r2SCAN+rVV10 run on pristine β-Si3N4(10-10), surface N atom (bonded to 3 Si, and to Hf of the adsorbate; 0.2 Å above the adsorbate-free surface's top heavy atom) beside reacted Hf(NMe2)4 (split into C6H17HfN3 (on N and Si), H (on N) and C2H6N (on Si)), coverage 0.76 per nm² (remark: other products may be lower) finished: shortest N–Si bond length = 1.77 Å, longest N–Si bond = 1.84 Å, N–Hf bond length to the adsorbate = 2.41 Å